First-principles data

amorphous SiO2 of low density, reaction Si-O + HF → Si-F + H-O of one molecule with one Si-O bond, at one 1.62 Å bond picked as typical, with the attacked Si bonded to 4 O, and the leaving O to 2 Si at an angle of 125° to the bond, with the molecule beside it, before it reacts by r2SCAN+rVV10 (remark: the glass is a bond-switching model) => r(Si_attacked–O_leaving) 1.65 Å, Si–F_mol distance at the attacked Si 3.09 Å, internuclear distance r from the transferred H to the F of the attacking molecule 0.96 Å, O(leaving)–H(transferred) distance 1.57 Å
phosphosilicate glass (P/Si molar ratio 0.125, simulated as Si₃₂P₄O₇₄), reaction Si-O + H2 → Si-H + H-O of one molecule with one Si-O bond, at one 1.63 Å bond picked for a low product, with the attacked Si bonded to 4 O, and the leaving O to 2 Si at an angle of 156° to the bond, in the product by r2SCAN+rVV10 (remark: the glass is a bond-switching model) => r(Si_attacked–O_leaving) 3.83 Å, distance from the molecule-derived attacking H to the attacked Si site 1.46 Å, r(attacking H···transferred H) 2.09 Å, O(leaving)–H(transferred) distance 0.97 Å
porous methylated silica glass (SiCOH) containing two CH3 groups per three Si (modeled by Si₂₇C₁₈O₄₅H₅₄), reaction Si-O + HF → Si-F + H-O of one molecule with one Si-O bond, at one 1.62 Å bond picked as typical, with the attacked Si bonded to 3 O and 1 C, and the leaving O to 2 Si at an angle of 139° to the bond, in the product by r2SCAN+rVV10 (remark: the glass is a bond-switching model) => r(Si_attacked–O_leaving) 3.41 Å, Si–F_mol distance at the attacked Si 1.60 Å, internuclear distance r from the transferred H to the F of the attacking molecule 3.04 Å, O(leaving)–H(transferred) distance 0.97 Å
organosilicate glass (SiCOH) with one methyl group to three Si (modelled as Si30C10O55H30), reaction Si-O + HCl → Si-Cl + H-O of one molecule with one Si-O bond, at one 1.62 Å bond picked as typical, with the attacked Si bonded to 4 O, and the leaving O to 2 Si at an angle of 137° to the bond, with the molecule beside it, before it reacts by r2SCAN+rVV10 (remark: the glass is a bond-switching model) => r(Si_attacked–O_leaving) 1.62 Å, Si–Cl_mol distance at the attacked Si 3.67 Å, internuclear distance r from the transferred H to the Cl of the attacking molecule 1.30 Å, O(leaving)–H(transferred) distance 2.50 Å